Zr6CoBi2 (P-62m) by r2SCAN → magnetization M 0.00 μB per atom
Ti$_3$Ta$_3$N (Fd$\bar{3}$m, no. 227) by r2SCAN → magnetization M 0.00 μB per atom